formula & space group & method & calculated E$_{gap}$ with SO coupling [eV] \\
\hline
AlAu$_3$Cu$_2$ & Cmmm, no. 65 & DFT (r2SCAN) & 0.00 \\
Pd$_6$Zr$_5$Hf & C2/m, no. 12 & DFT (r2SCAN) & 0.00 \\
Sr2Pd6SnB & R-3m & DFT (r2SCAN) & 0.00 \\
TeSeF & P-1 & hybrid DFT (HSE06) & 0.00 \\
WVNbTa & F$\bar{4}$3m, no. 216 & DFT (r2SCAN) & 0.00 \\
Au$_4$Si & Im$\bar{3}$m, no. 229 & hybrid DFT (HSE06) & 0.00 \\
Sn$_2$CoFeLa$_6$ & I4mm, no. 107 & DFT (r2SCAN) & 0.00 \\
ZrSrSb$_2$ & R3m, no. 160 & hybrid DFT (HSE06) & 0.00 \\
IrNiAs$_6$ & C2/m, no. 12 & DFT (r2SCAN) & 0.00 \\
BiBeNb & Cmcm, no. 63 & r2SCAN+rVV10 & 0.00 \\
Ga$_3$Pt$_{12}$Rh & P4/mmm, no. 123 & DFT (r2SCAN) & 0.00 \\
Al$_4$IrNiSr$_2$ & Amm2, no. 38 & DFT (r2SCAN) & 0.00 \\